Q: What does PBEsol on r²SCAN+rVV10 geometries give for a t-Hf0.5Zr0.5O2 (100) slab in vacuum (P42/nmc, 8 cation layers) (indices based on a 3.6 × 3.6 × 5.2 Å unit cell, alternating Hf/Zr layers, 1 extra O (peroxo) per 37 Å² on each side) (remark: not checked against measurements; it may have no barrier to the lower form; only metastable)?
A: The γ_surf (mean of both faces, relative to the crystal and free O2 at 0 K) is 1.50 J m-2, the E_rel w.r.t. monoclinic P21/c bulk and O2(g) at 0 K is 540.6 meV per cation and the absolute electrostatic potential energy difference between the vacuum regions on either side of the slab is 0.03 eV.